Computed values

crystal; space group; system; method; atomic volume [A^3/atom]
orthorhombic ordered BaZr0.5Ti0.5O3; Pmm2; +0.75% strain applied along the [001] axis; r2SCAN; 14